Compound & Space group & Case & Method & Distance between Ge and its 4 nearest As neighbours [angstrom] \\
\hline
zinc-blende InAs & F$\bar{4}$3m & substitutional Ge impurity at the In site, in the q = +1 charge state & DFT-PBEsol & 2.50 \\